HSEsol run on discandium carbide in P-3m1, (0001)-plane biaxial strain: -0.75% finished: volume = 17.3 Å³/atom
r2SCAN+D4 run on GaAl2Sb3 in P63mc finished: volume = 29.0 Å³/atom
SevenNet-l3i5 (machine-learned potential) run on NiPd5Si3 in I-4m2, -0.5% uniaxial strain parallel to [100] finished: volume = 15.3 Å³/atom
DFT (PBEsol) run on Cd2LuPt in Cmcm finished: volume = 20.6 Å³/atom
DFT (PBEsol) run on CaCuAuSn2 in Cm finished: volume = 22.4 Å³/atom
PET-OMAD-S (machine-learned potential) run on Ag3CuSe2 in R32 finished: volume = 20.2 Å³/atom
SevenNet-0 (machine-learned potential) run on La2OSeF2 in R-3m, P = 4 GPa finished: volume = 17.9 Å³/atom
PET-MAD-S 1.6 (machine-learned potential) run on Ca2Ir3As4 in P4mm, +0.75% uniaxial strain parallel to [001] finished: volume = 19.1 Å³/atom
r2SCAN meta-GGA run on Ca3HfGeO7 in I4mm finished: volume = 12.6 Å³/atom
HSE06 hybrid DFT run on HgMg4Se2Te3 in R3m finished: volume = 31.0 Å³/atom
r2SCAN meta-GGA run on Sc3AuGa3Ge2 in P-62m finished: volume = 18.0 Å³/atom
DFT (PBEsol) run on ScInN2 in P3m1, -1.2% uniaxial strain parallel to [0001] finished: volume = 14.5 Å³/atom